Simulation summary

Task: estimate the DFT-r2SCAN result for 237Np Mössbauer spectroscopy of Ba2NpTiO6 [Fm-3m].
Answer: δ(Np) relative to NpAl2 -13 mm/s

Q: What does r2SCAN+rVV10 give for 237Np Mössbauer spectroscopy of NpBr4 (neptunium tetrabromide) [P2/c]?
A: The δ(Np) relative to NpAl2 is -2 mm/s.

Q: What does r2SCAN+rVV10 give for 237Np Mössbauer spectroscopy of Cs2CdNp2S6 [C2/m]?
A: The δ(Np) relative to NpAl2 is -4 mm/s.

Task: estimate the DFT-r2SCAN result for 237Np Mössbauer spectroscopy of Fr2NpI6 [Fm-3m].
Answer: δ(Np) relative to NpAl2 2 mm/s

Q: What does r2SCAN+rVV10 give for 237Np Mössbauer spectroscopy of NpI3Cl [Cmcm]?
A: The δ(Np) relative to NpAl2 is 1 mm/s.

Q: What does DFT-r2SCAN give for 237Np Mössbauer spectroscopy of CsPbNpO6 [Imma]?
A: The δ(Np) relative to NpAl2 is -82 mm/s, the nuclear quadrupole coupling constant of neptunium is -75.65 mm/s, the V_zz at the Np nucleus is -38.7 ×10²¹ V/m² and the asymmetry parameter of the electric field gradient at Np is 0.22.

Q: What does DFT-r2SCAN give for 237Np Mössbauer spectroscopy of NpSnCl6 [R-3]?
A: The δ(Np) relative to NpAl2 is -3 mm/s.

Task: estimate the r2SCAN+rVV10 result for the 237Np Mössbauer spectrum of Rb3NpV2Se6 [C2/m].
Answer: δ(Np) relative to NpAl2 2 mm/s

Task: estimate the DFT-r2SCAN result for 237Np Mössbauer spectroscopy of Li5NpO6 [C2/m].
Answer: δ(Np) relative to NpAl2 -85 mm/s, nuclear quadrupole coupling constant of neptunium 36.76 mm/s, V_zz at the Np nucleus 18.8 ×10²¹ V/m² and asymmetry parameter of the electric field gradient at Np 0.24

Q: What does DFT-r2SCAN give for the 237Np Mössbauer spectrum of Np(P2S6)2 [I41/a]?
A: The δ(Np) relative to NpAl2 is 3 mm/s.

Task: estimate the r2SCAN+rVV10 result for the 237Np Mössbauer spectrum of K3Ba2NpSe6 [C2/m].
Answer: δ(Np) relative to NpAl2 -12 mm/s

Task: estimate the r2SCAN+rVV10 result for 237Np Mössbauer spectroscopy of K4Np3PuSe8 [R-3m].
Answer: δ(Np) relative to NpAl2 23 mm/s

Task: estimate the r2SCAN+rVV10 result for 237Np Mössbauer spectroscopy of K2MgNp2S6 [C2/m].
Answer: δ(Np) relative to NpAl2 -5 mm/s

Q: What does DFT-r2SCAN give for 237Np Mössbauer spectroscopy of Ra2CrNpO6 [Fm-3m]?
A: The δ(Np) relative to NpAl2 is -36 mm/s.

Task: estimate the DFT-r2SCAN result for the 237Np Mössbauer spectrum of CaNiNpO6 [C2/c].
Answer: δ(Np) relative to NpAl2 -82 mm/s

Q: What does DFT-r2SCAN give for 237Np Mössbauer spectroscopy of CuNpF6 [P-1]?
A: The δ(Np) relative to NpAl2 is -5 mm/s.

Task: estimate the DFT-r2SCAN result for the 237Np Mössbauer spectrum of Ce4NpS10 [I4/m].
Answer: δ(Np) relative to NpAl2 2 mm/s

Q: What does r2SCAN+rVV10 give for 237Np Mössbauer spectroscopy of K3Np3SnS8 [R-3m]?
A: The δ(Np) relative to NpAl2 is 14 mm/s.

Task: estimate the DFT-r2SCAN result for 237Np Mössbauer spectroscopy of Sr2Ag2NpS5 [C2/m].
Answer: δ(Np) relative to NpAl2 0.00 mm/s

Task: estimate the DFT-r2SCAN result for the 237Np Mössbauer spectrum of NpFe2Ge2 [C2/m].
Answer: δ(Np) relative to NpAl2 15 mm/s

Q: What does DFT-r2SCAN give for 237Np Mössbauer spectroscopy of K2NpBr2Cl4 [I4/mmm]?
A: The δ(Np) relative to NpAl2 is -5 mm/s.

Q: What does r2SCAN+rVV10 give for 237Np Mössbauer spectroscopy of C2H10F10N2Np2 [C2/c]?
A: The δ(Np) relative to NpAl2 is -5 mm/s.

Task: estimate the DFT-r2SCAN result for the 237Np Mössbauer spectrum of NpHS [P-6m2].
Answer: δ(Np) relative to NpAl2 23 mm/s

Task: estimate the DFT-r2SCAN result for the 237Np Mössbauer spectrum of NpFe4P12 [Im-3].
Answer: δ(Np) relative to NpAl2 13 mm/s and nuclear quadrupole coupling constant of neptunium 0.00 mm/s